Sc(N(CH3)2)3 adsorbed on Al/Sc-terminated Al3Sc(111) precovered with 3.4 CH3CH(CH2)CH3 per nm², 2.03 nm² of surface per periodic cell | RPBE//rev-vdW-DF2 (remark: a rough estimate, and no saddle; the path's top lies elsewhere) | E_barrier for adlayer penetration, from the gas phase: 4.57 eV
c-indium(III) oxide, vanadium substituting for In, charge +1, spin 1/2, on the In site with 6 O at a mean 2.19 Å, about C2 symmetry, nucleus: In with 6 O at 2.11 to 2.26 Å, 3.83 Å from the atom with the most spin, mean of 2 alike | PBEsol on HSE06 geometries | NQCC of ¹¹⁵In: -148 MHz | local spin population from Voronoi analysis: 0.002 electrons